DFT results

Compound, Case, Theory, Remark, Mean change on doping in the bond vectors of cation layer 1 (counted from the face near the dopants) [Å], Mean change on doping in the bond vectors of cation layer 2 (counted from the face near the dopants) [Å], Mean change on doping in the bond vectors of cation layer 3 (counted from the face near the dopants) [Å], Mean change on doping in the bond vectors of cation layer 4 (counted from the face near the dopants) [Å], Mean change on doping in the bond vectors of cation layer 5 (counted from the face near the dopants) [Å], Mean change on doping in the bond vectors of cation layer 6 (counted from the face near the dopants) [Å]
"slab model of the antipolar orthorhombic Pbca HfO₂ (001) surface (free-standing, 6 cation layers)", "indexed on a 10.0 × 5.2 × 5.0 Å cell, bare, doped with 2 N for O and 1 O vacancy per 52 Å² cell, dopants in the second cation layer", r2SCAN+rVV10, not checked against measurements; includes a move of the O vacancy to the surface, 0.33, 0.41, 0.17, 0.04, 0.02, 0.01